| compound | symmetry | functional | result |
|---|---|---|---|
| hexagonal La₂Ni₂I | No. 187 | r²SCAN+rVV10 | average interband ε₂ between 800 and 2500 nm 21 |
| tetragonal SrAgGa₃ | No. 107 | r2SCAN | unscreened free-carrier plasma energy ħω_p 6.05 eV; smallest principal Drude plasma energy ħω_p 5.37 eV; energy of the lowest-lying plasmon 12.44 eV; −ε′/ε″ (633 nm) 1.0; opaque-surface solar absorptance α_sol 35 %; light transmittance τv of a 10 nm layer 35 % |
| YFeNi | Imma | r2SCAN | magnitude of the Ni quadrupole coupling constant 5.33 MHz; maximum nickel nuclear quadrupole resonance (NQR) frequency 3.02 MHz |
| Ca3Zn2In | P4/mmm | r2SCAN | N_3d(EF) of Ca in states/(eV·Ca atom) 0.50; N_3d(EF) of Zn in states/(eV·Zn atom) 0.005; N_5s(EF) of In in states/(eV·In atom) 0.046; N_5p(EF) of In in states/(eV·In atom) 0.47 |
| monoclinic C₃H₅LiO₄ | No. 14 | HSE06 | computed bandgap 6.85 eV |
| orthorhombic CaMgGa | No. 59 | r2SCAN | Im ε_inter at ħω = 3 eV 7.9; Im ε_inter at ħω = 5 eV 4.3 |
| rhombohedral Sc₁₂MoC₇ | No. 148 | r2SCAN | σ_abs/V for a small spherical nanoparticle in water at λ = 400–700 nm 20 μm²/μm³; σ_abs/V for a small spherical nanoparticle in water at λ = 700–1350 nm 7.0 μm²/μm³ |
| orthorhombic Ca₆Au₅Ge | No. 65 | r2SCAN | plasma frequency ωp 4.33 eV; RMS Fermi velocity 6.01 ×10⁵ m/s; interconnect figure of merit ρλ 17.0 ×10⁻¹⁶ Ω m²; lowest plasma frequency ωp 4.22 eV; plasma frequency along the direction where it is highest 4.53 eV; electrical resistivity times electron mean free path (ρ·λ) for transport along the best axis 15.9 ×10⁻¹⁶ Ω m² |